{"compound": "gas-phase dissociative ionization e⁻ + AlMeF2 → AlF2 + CH3⁺ + 2 e⁻", "method": "PBE0-D3(BJ)//ωB97X-D3(BJ)", "remark": "not checked against measurements", "thermochemical reaction threshold ΔE(0 K) [eV]": 13.49}
{"compound": "bare rutile TiO2(110)", "system": "ordered monolayer of the phosphonic acid C8H19O3P (R-PO(OH)2 → RPO3H* + H*, R = octyl, H* on a surface anion), grafting density 5.23 molecules/nm², 2 per simulation cell", "method": "BEEF-vdW on rev-vdW-DF2 geometries", "remark": "this kind of calculation missed its lab check; sensitive to the slab's thickness; such changes were mostly too negative; not every molecule is bonded to the surface; protons moved, so the layer isn't quite the equation's product", "work function change upon coating (vacuum level shift, no band bending) [eV]": -1.08}